Simulation summary

compound; symmetry; case; theory; result
CoPtSi2; P21, monoclinic; -; PBEsol; ΔHf -0.53 eV/atom
TiCoP; Pnma, orthorhombic; (010) slab, 3.5 Å thick film; HSEsol; vacuum work function 4.45 eV
Bi3InSe6; Cm, monoclinic; Si at the Bi position (Si_Bi) (site 1 of 3), 1/9 substitution; PBEsol; "net magnetic moment of the simulation cell (spin only) 1 μ_B; maximum site-projected spin moment 0.461 μ_B"
ScNi2B2C; -; (100) slab, ~8 Å thick, indexed on the ordered crystal's axes, outermost Ni replaced by Co; r2SCAN; density of states within about 0.2 eV of the Fermi energy 0.440 states/eV per atom